Calculated properties

r2SCAN+rVV10, against HSE06's band edges gives Ni_i in monoclinic BiSbTe3 [P2/m] a donor level below the CBM of 0.62 eV and an ionisation energy of the defect's deepest level with respect to the closer band edge of 0.02 eV.

r²SCAN predicts that the (010) surface of Ac3P2S [Immm] has a γ_surf of 0.7 J m-2.

r2SCAN+U predicts that triclinic lutetium iron tungsten oxide (Lu7FeW8O32) [P1] has a site magnetic moment (max.) of 3.44 μB, a magnetization of 0.02 T and an energy gain of the FM state over the most stable alternative spin configuration of -9 meV per magnetic atom.

r2SCAN+rVV10 gives orthorhombic Bi2Te2S [Pnma] a ΔEf of -0.3 eV/atom.